Pd2Al3 in P-3m1, rearranged defect that replaces one Al with C by RPBE (remark: not checked against measurements) → formation energy relative to that of off-center C on Al's site, at the 1a Al site -0.92 eV
amorphous gallium zinc oxide with an atomic Ga:Zn ratio of 2:1, Ga atom (with a share of the trapped electrons; neighbours O at 1.89, 1.91 and 1.95 Å; nearest metal Ga at 2.47 Å; 4.14 Å from the defect) at interstitial H (charge -1; as a hydroxyl; nearest metals Ga at 2.5 Å, Ga at 2.7 Å, Ga at 3.1 Å, Ga at 3.3 Å and Ga at 3.3 Å) by r2SCAN meta-GGA (remark: not checked against measurements; a learned potential made the glass; metals trap two of the electrons; includes a lasting rearrangement of the glass; without the cell's charged background, about 0.2 eV higher per unit of positive charge; with the core hole its sign may differ) → initial-state contribution to the Ga 1s binding energy shift from the average over Ga atoms in the defect-free film 0.33 eV, Ga 1s binding energy shift in the initial-state approximation, relative to the same atom without the defect 0.08 eV
amorphous In-Ga oxide (In:Ga = 1:1), O atom (neighbours Ga at 1.85 Å (which has 4 O), Ga at 1.89 Å (4 O), In at 2.15 Å (3 O); 3.87 Å from the defect) at an O vacancy holding one H (charge 0; as H on metal; the missing O was bonded to 3 In and 1 Ga; nearest metals Ga at 2.1 Å, In at 2.5 Å, In at 2.7 Å, In at 3.2 Å and In at 3.2 Å) by LAK on r²SCAN geometries (remark: not checked against measurements; a learned potential made the glass; this form is never the stable one in HSE06) → A_iso(¹⁷O) -51.4 MHz, smallest-magnitude principal value of the ¹⁷O hyperfine tensor -42.0 MHz, intermediate-magnitude ¹⁷O A-tensor principal component -42.3 MHz, principal value of A(¹⁷O) with the largest magnitude -70.0 MHz
C diffusion along the Σ3 (111)[1-10] symmetric tilt grain boundary in bcc W by r2SCAN meta-GGA (remark: this method missed its lab check) → substitutional C energy relative to the most stable C site there 2.05 eV, energy of interstitial C above the most favourable C configuration there 0.00 eV
amorphous La2Si2O7, one Kr atom, at one cell's bottleneck, centred 1.98 Å from the nearest atom of the undisturbed glass, closest contact Kr to O 2.78 Å by r²SCAN on r²SCAN+rVV10 geometries (remark: not checked against measurements; a learned potential made the glass; bonds of the glass change; the gas only turns or shifts at the saddle; a lower path may be missing) → gas permeation barrier, taken as the maximum insertion energy along the easiest path through the glass with respect to the free gas 3.73 eV
surface reaction SiH(ads) → H(ads) + Si(ads) on Pt(111) by non-spin-polarized r²SCAN+rVV10//rev-vdW-DF2 in VASP (remark: the same calculation in rev-vdW-DF2 missed its lab check; these minima needn't be the lowest) → intrinsic forward barrier from the minimum immediately before the transition state 0.838 eV, reverse activation barrier from the local minimum immediately after the transition state 0.675 eV
BN in F-43m, Si on B's site next to a vacancy of N, in its lowest form at each charge by r2SCAN meta-GGA (remark: not checked against measurements) → relaxation volume in charge state 0 3.2 Å³, dE_f/dε for biaxial strain in the (001) plane, tension positive, q = 0 -124 meV/%, lowest slope of formation energy vs. tensile strain among defect orientations, uniaxial stress along [110], charge 0 -167 meV/%, strain derivative of the defect formation energy for uniaxial stress along [110] (tensile strain positive), charge state 0, maximum over defect orientations 42 meV/%
metathesis reaction IrCl3 + AlI3 → IrCl2I + AlClI2 in the gas phase by PW6B95-D3(BJ)//ωB97X-D3(BJ) (remark: not checked against measurements; strong spin-orbit coupling is left out) → H(products) − H(reactants) at 298 K -65.8 kJ mol⁻¹
gaseous MoO2(NMe2), name: (dimethylamido)dioxomolybdenum by G0W0@ωB97X-D3(BJ)//ωB97X-D3(BJ) (remark: not checked against measurements) → binding energy of occupied level 13, counted from the highest, with levels of like energy grouped 16.6 eV, binding energy of occupied level 14, counted from the highest, with levels of like energy grouped 16.9 eV, binding energy of occupied level 15, counted from the highest, with levels of like energy grouped 21.1 eV, binding energy of occupied level 16, counted from the highest, with levels of like energy grouped 23.9 eV, binding energy of occupied level 17, counted from the highest, with levels of like energy grouped 27.0 eV, binding energy of occupied level 18, counted from the highest, with levels of like energy grouped 27.7 eV
reaction of adsorbed cyclo[CH2CH2CHCHCH2CHCHCH] with adsorbed O to adsorbed cyclo[CCH2CH2CHCHCHCH2CH] and OH on Ir(100) by harmonic transition-state theory on optB88-vdW//rev-vdW-DF2 (remark: the same calculation in rev-vdW-DF2 missed its lab check on barriers) → 200 °C forward rate constant per site at unit coverages, log10(k/s⁻¹) 6.5, 300 °C forward rate constant per site at unit coverages, log10(k/s⁻¹) 7.5, 400 °C forward rate constant per site at unit coverages, log10(k/s⁻¹) 8.3, log₁₀(k_−1/s⁻¹), reverse step, per site with θ = 1 for each reacting adsorbate, T = 300 °C 6.3
hydrogen-passivated Si(100)-2×1 surface with one H bonded to each dimer Si atom, reaction Si-H* + Al2Me6 → Si-Al2Me5* + CH4 (ligand exchange on a hydrogen-ended surface), calculated in a cell of 1.18 square nanometers by r²SCAN+rVV10 (remark: its k-points omit Γ, so the gap may be too wide) → vacuum-aligned highest occupied eigenvalue of the initial slab -5.26 eV, slab ε_LUMO referenced to the vacuum level (before reaction) -3.56 eV, E_HOMO − E_vac of the slab after the reaction step with any gaseous product removed -4.91 eV
a single Ni adatom on graphene under 1.5% of biaxial tension by r²SCAN+rVV10 (remark: this method missed its lab check on metal adatoms) → ΔE_ads from the free atom (negative = exothermic) -1.362 eV
H-terminated Ge(111) (one H per surface Ge atom), etch step (*Ge)SiF3 → *GeF + SiF2(g) (SiF2 leaving), computational cell spanning 1.25 nm² in the surface plane by HSE06-D3(BJ)//r²SCAN+rVV10 (remark: its k-points omit Γ, so the gap may be too wide) → computed HOMO–LUMO gap of the thin slab before the step, including surface states 1.82 eV, pre-reaction highest occupied energy level of the slab with respect to vacuum -5.27 eV, position of the slab's lowest empty level prior to reaction, with the vacuum level set to zero -3.45 eV, computed thin-slab band gap including surface states after the reaction step and removal of any gaseous product 1.81 eV, vacuum-referenced energy of the slab's highest occupied state after reaction and desorption of any volatile product -5.17 eV, E_LUMO − E_vac of the slab (after the step, any gaseous product desorbed) -3.36 eV
Er-substituted m-phase Hf0.5Zr0.5O2 (P21/c) with an Er cation fraction of 6.25% and a compensating O-vacancy fraction of 1.56%, coherent with the (001) plane of the polar phase at +2% biaxial strain, in its own most stable orientation, one SQS supercell (Hf15Zr15Er2O63) by r²SCAN+rVV10 (remark: not checked against measurements) → energy relative to the polar orthorhombic Pca2_1 film -62.0 meV per formula unit
OH-terminated a-HfO2 (6.7 OH/nm² before exposure) after taking up 0.8 HF/nm², simulation cell with a 1.20 nm² cross-section parallel to the surface by r²SCAN+rVV10 (remark: a rebuilt layer, which a real surface needn't reach; one patch of a glass that a learned potential made) → broken backbonds per supercell 2
hydrogen interstitial defect in a-Sn-Zn-O, Sn/Zn = 1/2, averaged across samples, E_F at the CBM, relative to half the H2 energy by DD-PBE0 (remark: a learned potential made the glass; not checked against measurements) → formation energy of the most favorable site in the +1 charge state -0.74 eV, lowest formation energy over sites at charge -1, considering only hydride configurations at -1 0.10 eV